First-principles data

## Ta3PdPt2 [No. 123]
r²SCAN results
elastic constant C33: 417.3 GPa
elastic constant C44: 146.2 GPa
Poisson's ratio (Hill average): 0.305
longitudinal speed of sound in a polycrystal: 4.731 km/s
transverse speed of sound in a polycrystal: 2.506 km/s
elastic Debye temperature: 330.2 K

## ScHfP2 [No. 141]
PBEsol results
elastic constant C33: 307.9 GPa
elastic constant C44: 54.35 GPa
Poisson's ratio (Hill average): 0.241
longitudinal speed of sound in a polycrystal: 5.946 km/s
transverse speed of sound in a polycrystal: 3.472 km/s
elastic Debye temperature: 440.5 K

## LaRh4In6 [No. 121]
PBEsol results
elastic constant C33: 181.2 GPa
elastic constant C44: 31.45 GPa
Poisson's ratio (Hill average): 0.361
longitudinal speed of sound in a polycrystal: 4.152 km/s
transverse speed of sound in a polycrystal: 1.938 km/s
elastic Debye temperature: 234.7 K

## CaAgCu4 [I-4m2]
r²SCAN results
elastic constant C33: 137.9 GPa
elastic constant C44: 33.16 GPa
Poisson's ratio (Hill average): 0.355
longitudinal speed of sound in a polycrystal: 4.380 km/s
transverse speed of sound in a polycrystal: 2.074 km/s
elastic Debye temperature: 281.9 K